Computed values

Calculations on tetragonal FeMn$_{2}$B$_{2}$ (P4/mbm) with r²SCAN yield an interband ε$_{2}$ at 0.5 eV of 85, an interband ε$_{2}$ at 0.75 eV of 75, an interband ε$_{2}$ at 1 eV of 51, an interband ε$_{2}$ at 1.25 eV of 39, an interband ε$_{2}$ at 1.5 eV of 31 and an interband ε$_{2}$ at 2 eV of 23.

With r²SCAN, we obtain for hexagonal Ni$_{3}$BaGe$_{2}$ (P6$_{3}$/mmc) an interband ε$_{2}$ at 3 eV of 7.3 and an interband ε$_{2}$ at 5 eV of 7.6.

Calculations on tetragonal AuPd$_{5}$P (P4/mmm) with r²SCAN yield an interband ε$_{2}$ at 3 eV of 13 and an interband ε$_{2}$ at 5 eV of 4.9.

With r²SCAN, we obtain for hexagonal In$_{3}$AgCu$_{2}$Mg$_{3}$ (P$\bar{6}$2m) an interband ε$_{2}$ at 3 eV of 7.3 and an interband ε$_{2}$ at 5 eV of 2.7.

With r²SCAN, we obtain for hexagonal In$_{3}$NiMg$_{3}$Ge$_{2}$ (P$\bar{6}$2m) an interband ε$_{2}$ at 0.5 eV of 11, an interband ε$_{2}$ at 0.75 eV of 20, an interband ε$_{2}$ at 1 eV of 41, an interband ε$_{2}$ at 1.25 eV of 30, an interband ε$_{2}$ at 1.5 eV of 49 and an interband ε$_{2}$ at 2 eV of 36.

Calculations on tetragonal AuNiSc$_{2}$C (P4/mmm) with r²SCAN yield an interband ε$_{2}$ at 0.5 eV of 31, an interband ε$_{2}$ at 0.75 eV of 27, an interband ε$_{2}$ at 1 eV of 20, an interband ε$_{2}$ at 1.25 eV of 16, an interband ε$_{2}$ at 1.5 eV of 15 and an interband ε$_{2}$ at 2 eV of 14.

With r²SCAN, we obtain for Y4MgRh2Cu (P4/mmm) an interband ε$_{2}$ at 3 eV of 9.4 and an interband ε$_{2}$ at 5 eV of 9.0.

With r²SCAN, we obtain for PdAu6 (R-3m) an interband ε$_{2}$ at 0.5 eV of 47, an interband ε$_{2}$ at 0.75 eV of 16, an interband ε$_{2}$ at 1 eV of 12, an interband ε$_{2}$ at 1.25 eV of 11, an interband ε$_{2}$ at 1.5 eV of 10 and an interband ε$_{2}$ at 2 eV of 10.

With r²SCAN, we obtain for tetragonal CuMgBaAs$_{2}$ (I$\bar{4}$m2) an interband ε$_{2}$ at 0.5 eV of 22, an interband ε$_{2}$ at 0.75 eV of 11, an interband ε$_{2}$ at 1 eV of 7.7, an interband ε$_{2}$ at 1.25 eV of 4.0, an interband ε$_{2}$ at 1.5 eV of 2.8 and an interband ε$_{2}$ at 2 eV of 5.1.

Calculations on rhombohedral Al$_{7}$Zn$_{2}$Ca$_{3}$ (R$\bar{3}$m) with r²SCAN yield an interband ε$_{2}$ at 3 eV of 15 and an interband ε$_{2}$ at 5 eV of 4.1.

Calculations on tetragonal InIr$_{4}$Sr$_{2}$Ge$_{3}$ (P$\bar{4}$m2) with r²SCAN yield an interband ε$_{2}$ at 0.5 eV of 60, an interband ε$_{2}$ at 0.75 eV of 43, an interband ε$_{2}$ at 1 eV of 32, an interband ε$_{2}$ at 1.25 eV of 26, an interband ε$_{2}$ at 1.5 eV of 25 and an interband ε$_{2}$ at 2 eV of 18.

With r²SCAN, we obtain for orthorhombic PTeO$_{5}$ (Pnma) an interband ε$_{2}$ at 3 eV of 0.60 and an interband ε$_{2}$ at 5 eV of 1.9.

Calculations on SrSb (P63/mmc) with r²SCAN+rVV10 yield an interband ε$_{2}$ at 0.5 eV of 0.00, an interband ε$_{2}$ at 0.75 eV of 0.01, an interband ε$_{2}$ at 1 eV of 0.06, an interband ε$_{2}$ at 1.25 eV of 0.10, an interband ε$_{2}$ at 1.5 eV of 0.14 and an interband ε$_{2}$ at 2 eV of 2.8.

Calculations on Sc2ZrAs2 (P4/mbm) with r²SCAN yield an interband ε$_{2}$ at 3 eV of 14 and an interband ε$_{2}$ at 5 eV of 11.

With r²SCAN, we obtain for tetragonal Ga$_{2}$Rh$_{4}$NiFe (P4/mmm) an interband ε$_{2}$ at 3 eV of 16 and an interband ε$_{2}$ at 5 eV of 5.9.

With r²SCAN, we obtain for Mg2Pd9As (P4/mmm) an interband ε$_{2}$ at 0.5 eV of 80, an interband ε$_{2}$ at 0.75 eV of 54, an interband ε$_{2}$ at 1 eV of 38, an interband ε$_{2}$ at 1.25 eV of 34, an interband ε$_{2}$ at 1.5 eV of 31 and an interband ε$_{2}$ at 2 eV of 25.